DFT results

We ran r2SCAN on H at the Σ9 (114)[1-10] symmetric tilt grain boundary in fcc Cu (most stable site, one solute atom per 1.08 nm²) and found that its d$_{min}$(H-Cu) at the H solute is 1.84 Å, its Bader partial charge of the H impurity atom is -0.29 e and its H solute Voronoi volume is 6.5 Å^3.